First-principles data

| crystal | symmetry | case | theory | result |
|---|---|---|---|---|
| ordered Cd0.625Hg0.375S | No. 156 | -2% (0001) biaxial strain | HSE06 | volume 25.1 Å³ per atom |
| ordered AlP0.5Sb0.5 | No. 160 | - | PBEsol on HSE06 bands + SOC | isotropically averaged electron mobility μe at 300 K 910.6 cm²/Vs; μn (⊥ c, T = 300 K) 1008 cm²/Vs; 300 K electron mobility along the crystallographic c-axis 716.0 cm²/Vs |
| Ir3Zn | No. 123 | - | SevenNet-l3i5 (machine-learned potential) | formation energy from the elements -0.03 eV atom⁻¹ |
| I4K2Se | No. 139 | [001]–[110] shear strain: +3.38% | PBEsol | static dielectric constant 8.7 |